amorphous indium-gallium oxide (1:5 In:Ga), Ga atom (neighbours O at 1.84, 1.88, 1.94, 1.95 and 2.30 Å; nearest metal Ga at 2.81 Å; 4.32 Å from the defect) at an O vacancy with one H 3.0 Å away (charge 0; as H on metal; the missing O was bonded to 3 Ga; the metals nearest to the vacant site are Ga at 1.6 Å, Ga at 1.8 Å, Ga at 2.2 Å, Ga at 3.5 Å and Ga at 3.5 Å); LAK on r2SCAN geometries (remark: a learned potential made the glass; this form is never the stable one in HSE06); net s spin on the atom (in its PAW sphere) 0.004 electrons; net p spin on the atom (in its PAW sphere) 0.003 electrons; net d spin on the atom (in its PAW sphere) 0.001 electrons
HfO2 (Pca21), Sr_Hf–H_i, energetically preferred configuration in each charge state; r2SCAN meta-GGA (remark: not checked against measurements); transition level above valence band (-1/-3) 3.29 eV; pressure coefficient of the transition level's height above the valence band (-1/-3) 8 meV/GPa; pressure coefficient of the transition level's depth below the conduction band (-1/-3) 3 meV/GPa
O_i in a-In-Ga-Zn-O (In:Ga:Zn = 1:3:2), relative to (1/2)O2 with EF at the CB minimum, site whose relaxed q = 0 state is a peroxy group, bonds in Å: first O to Ga 1.92 and Zn 2.12, second O to Ga 1.89 and Zn 2.00; HSE06 (relaxed in HSE06) (remark: a learned potential made the glass; not checked against measurements, and a related check on crystals missed; one site in one model; includes a lasting rearrangement of the glass); formation energy (charge -2) -1.36 eV
In vacancy close to the interface between HfO2 and the In-terminated InAs(001) surface, 1.0 Å deep in InAs from its bottom cation-terminated (001) interface with HfO2 (interface 2), site with 2 As and 2 O nearest neighbors; HSE06 hybrid DFT (remark: one site in one model; one charge is only metastable; includes a wider rearrangement of the stack; this method missed its lab check); transition level above valence band of InAs (-2/-3) 0.56 eV; transition level below conduction band of InAs (-2/-3) -0.31 eV; transition level above valence band of amorphous HfO2 (-2/-3) 2.71 eV; transition level below conduction band of amorphous HfO2 (-2/-3) 2.85 eV
a-In2O3, O atom (bonded to 4 In; 3.62 Å from the defect) at interstitial H (charge -1; as a hydroxyl; nearest metals In at 2.5 Å, In at 2.7 Å, In at 2.8 Å, In at 2.9 Å and In at 2.9 Å); LAK on r2SCAN geometries (remark: such values missed their lab check; a learned potential made the glass; it may ionize in a larger cell; metals trap two of the electrons, and in HSE06 such forms are almost never as stable as charge +1; includes a lasting rearrangement of the glass); quadrupole coupling C_Q of ¹⁷O 1.95 MHz
hydroxylated bixbyite Y2O3(111), OH_br density = 3.1 nm⁻² (br = bridging), reaction O-Y(C5H5)2* + H2O → O-Y(C5H5)(OH)* + CpH (co-reactant's ligand exchange; following O-H* + YCp3 → O-Y(C5H5)2* + CpH; the grafted Y is bonded to one O and one OH of the surface), 1.94 nm² surface cell; transition-state theory on ωB97M-V//r2SCAN+rVV10 (remark: r2SCAN+rVV10 missed its lab check on barriers; the barrier may be largely the molecule's release from another site); log10 of the rate of crossing the barrier in s⁻¹ (from the gas at 1 Torr, per free site, 300 °C) 0.3; log10 of the rate of crossing the barrier in s⁻¹ (from the gas at 1 Torr, per free site, 400 °C) 0.7; log10 of the rate constant of crossing the barrier in s⁻¹ (from the adsorbed state, 100 °C) -3.9; log10 of the rate constant of crossing the barrier in s⁻¹ (from the adsorbed state, 200 °C) -0.4; log10 of the rate constant of crossing the barrier in s⁻¹ (from the adsorbed state, 300 °C) 1.9; log10 of the rate constant of crossing the barrier in s⁻¹ (from the adsorbed state, 400 °C) 3.6
Ni2Si (Pnma), La_Ni defect, most stable of the symmetry-inequivalent sites, chemical-potential limits from the pure elements or the onset of spontaneous vacancies, other compounds neglected; r2SCAN meta-GGA (remark: not checked against measurements); solution energy (Ni-rich, La from bulk La) 4.64 eV; solution energy (Si-rich, La from bulk La) 3.85 eV
clean m-ZrO2(-111), C atom (bonded to H and 3 F) of intact adsorbed CHF3, at a coverage of 0.75/nm²; PBEsol ΔSCF on r2SCAN+rVV10 geometries (remark: its lab check passed, but had no case like this; less sure, as electrons probably drifted into a level that the hole pulls down); core-level C 1s binding energy (from the vacuum level of the adsorbate-free surface, calibrated to one measured line) 297.56 eV
amorphous indium-zinc oxide (1:1 In:Zn), Zn atom (bonded to 4 O at 1.89 to 2.05 Å), sample 5, generated by quenching, no defect introduced; r2SCAN meta-GGA (remark: such values missed their lab check; a learned potential made the glass; the sign means little, as η is near 1); quadrupole coupling C_Q of ⁶⁷Zn -20.6 MHz; field-gradient asymmetry η 0.92
α-cristobalite SiO2(101) at a single-silanol coverage of 4.9 groups/nm², etch step (*CH2)SiF2(CH3) + HF(g) + NH3(g) → *CH3 + NH3(g) + SiF3(CH3)(g) (HF breaking the last Si-C back bond, with NH3 as the proton's relay), 1.63 nm² surface cell; HSE06-D3(BJ)//r2SCAN+rVV10 with a ωB97M-V cluster correction (remark: not checked against measurements; a proton is already shared or passed in the adsorbed state); co-adsorption energy of both molecules before reaction (negative if bound) -1.59 eV
CuCl(110), reaction Cu* + Cl* + CH3SH(g) → Cu(SCH3)* + HCl(g) at a top Cu atom (originally bonded to 3 Cl), 1.60 nm² surface cell; r2SCAN+rVV10 (remark: not checked against measurements; the whole slab distorted, so it may not be the real surface); reaction energy of the ligand's uptake -0.50 eV
GaAs (F-43m), oxygen interstitial at the Ga-core Lomer edge dislocation, Burgers vector 1/2⟨110⟩, line along ⟨110⟩, glide plane (001), core structure: 5/7 ring, one defect per 16.0 Å of line; dielectric-dependent r2SCAN hybrid on r2SCAN geometries (remark: the same calculation in r2SCAN missed its lab check in Si; may be much too strong, as the cell's other dislocations add to the shear; the crystal between the cell's cores is strongly sheared); binding energy to the dislocation (positive if they attract, charge 0) 1.66 eV